First-principles data

When monoclinic Mg$_3$Zn$_2$HgO$_6$ (C2) is calculated with RPBE+D3 (remark: doubtful: it includes the strain energy of another functional's geometry), the mixing enthalpy with respect to P-4m2 MgZnO$_2$ and P-4m2 MgHgO$_2$ is 3.595 meV atom⁻¹.